compound, symmetry, system, method, remark, result
BaGaGeH, P3m1, "(11-20) surface, 6.5 Å film", hybrid DFT (HSE06), -, ionization energy 3.9 eV
LaAgCdP2, P3m1, "Ni substituting for Ag, 1 in 9", r2SCAN+rVV10, -, net spin magnetic moment per cell 0.990 Bohr magnetons; max. atomic spin moment ms 0.592 Bohr magnetons
Sr2InGa3O8, R-3m, -, r2SCANh, -, average volume per atom 13 Å3/atom
MnCr2Se4, P-1, "neutral H_i, 28-atom cell", DFT (PBEsol), -, maximum change in position of a host atom 0.187 Å
Sr2Pd2Ga, Immm, "(100) surface, 8.6 Å film", DFT (r2SCAN), -, WF 2.7 eV
MgBeSi2As4, I-4, "Sb_Si (site 2 of 2), 1 in 16", WC, -, computed largest gap near EF 0.606 eV; computed energy gap between occupied and unoccupied states 0.000 eV
Sc4InAl, P-6m2, -, DFT (LDA), -, density of states within about 0.2 eV of the Fermi energy 1.406 states/eV per atom
Ta9Nb2, C2/m, -, DFT (r2SCAN), -, density of states within about 0.4 eV of the Fermi energy 1.284 states/eV per atom
ordered Mg0.2Zn0.8Rh, P4/mmm, "Al_Zn (site 2 of 2), 1 in 16", DFT (PBEsol), "doubtful: the average over energy may be far from the value at the Fermi level itself, and can even change the other way", density of states within about 0.4 eV of the Fermi energy 0.798 states/eV per atom
ordered W0.625Mo0.375, P4/mmm, -, DFT (PBEsol), -, density of states within about 0.4 eV of the Fermi energy 0.549 states/eV per atom
Be2Zn3SSe4(010) surface, Cm, 5.7 Å film, HISS, doubtful: it includes the strain energy of another functional's geometry, E_surf 0.5 J/m2
La2RhSn4(010) surface, Amm2, 11.5 Å film, DFT (r2SCAN), -, avg. NN distance rNN 2.853 Å; distance between the top and bottom atomic planes of the slab 9.915 Å; shortest nearest-neighbor distance 2.556 Å
Ti3Co8Al, Pmmm, -, DFT (r2SCAN), doubtful: it relaxed to a cell whose proportions differ from the given one's by over 8%, density of states within about 0.4 eV of the Fermi energy 0.616 states/eV per atom; spin polarization ratio near the Fermi energy -50.06 %; max. atomic spin moment ms 1.661 Bohr magnetons
HfTaSnSe6, P3m1, "vanadium-for-Ta substitution, 1 in 4", r2SCAN+D3(BJ), doubtful: the cell may not be fully relaxed, unit cell dimension a 3.690 Å; length of lattice vector c 18.61 Å; average nearest-neighbor distance at the 6-coordinate dopant site 2.578 Å; change in average atomic volume -0.312 %
CrRh2, P63/mmc, -, MACE-MPA-0 (machine-learned potential), -, average volume per atom 14 Å3/atom
Sc3RhIn3Sn2(10-10) surface, P-62m, 6.3 Å film, hybrid DFT (HSE06), -, WF 4.1 eV
Pd5Ag, Cmmm, -, DFT (r2SCAN), -, unit cell dimension a 3.952 Å; cell length b 11.87 Å; length of lattice vector c 3.905 Å; volumetric mass density 11.60 g cm⁻³; avg. NN distance rNN 2.767 Å; shortest nearest-neighbor distance 2.762 Å
W3VS4Se4, P3m1, "neutral Va_Se (site 3 of 4), 36-atom cell, from the pure elements", HSE06+D3(BJ), doubtful: it includes the strain energy of another functional's geometry, energy of formation 3.5 eV
Co2CdSi, Cmmm, -, HSE12, -, average volume per atom 12 Å3/atom
Ba2CN2Br2, C2/m, "(010) surface, 6.9 Å film", DFT (PBEsol), -, ionization energy 4.5 eV
Cd2Zn4S5Se, Pm, -, r2SCAN+D4, -, computed largest gap near EF 2.033 eV; computed energy gap between occupied and unoccupied states 2.033 eV
β-Bi2Ti4O11, -, -, DFT (r2SCAN), -, unit cell dimension a 14.72 Å; cell length b 3.777 Å; length of lattice vector c 10.16 Å
FeCoNi4S8, I-4m2, "neutral Co_i, 28-atom cell, from the pure elements", OFR2, doubtful: it includes the strain energy of another functional's geometry, energy of formation 0.2 eV
Ag2GeSTe2, Cmc21, "(100) surface, 6.5 Å film", DFT (r2SCAN), -, ionization energy 5.3 eV
Ag2Zn3Ga2, C2/m, "(001) surface, 13.0 Å film", AM05, doubtful: it includes the strain energy of another functional's geometry, E_surf 0.8 J/m2
Sc2Se3(001) surface, Fddd, 5.7 Å film, hybrid DFT (HSE06), -, E_surf 0.5 J/m2
TaPtS2Se2, -, "Cl_Se (next to 2 Pt and 1 Ta) in a sheet, 6.25% Cl", SOGGA, -, density of states within about 0.4 eV of the Fermi energy 0.352 states/eV per atom
Y3Pt2AgIn3, P-62m, -, MACE-MPA-0 (machine-learned potential), -, C44 54.43 GPa; Poisson's ratio from the Hill-averaged bulk and shear moduli 0.313; polycrystalline P-wave velocity 3.901 km/s; polycrystalline shear wave velocity 2.036 km/s; Debye temperature from elastic wave velocities 239.9 K
Ba3Ag4Sn2, C2/m, -, DFT (r2SCAN), -, computed E_gap 0.0 eV
Ni2SnAs, Pmmn, -, DFT (r2SCAN), -, unit cell dimension a 3.762 Å; cell length b 5.061 Å; length of lattice vector c 6.473 Å
Cs8LiNi11S16, Amm2, -, DFT (r2SCAN), -, unit cell dimension a 30.69 Å; cell length b 5.827 Å; length of lattice vector c 10.22 Å
Pd5Au2Ag, Pbam, "neutral v_Au, 32-atom cell, from the pure elements", PET-OMAD-S (machine-learned potential), -, energy of formation 1.8 eV